Calculated properties

We ran r²SCAN and r²SCAN+rVV10 on tetragonal Al₂GeTe in I-42d and found that its static dielectric constant is 12.3. When monoclinic Mn₃OF₅ in C2/m is calculated with r²SCAN+U and HSE06, the static dielectric constant is 8.5. When tetragonal Zn₂SnSiAs₄ in I-42m is calculated with r²SCAN, the static dielectric constant is 14.9. When orthorhombic CaB₃O₅(OH) in Pna2₁ is calculated with r²SCAN, the static dielectric constant is 6.9.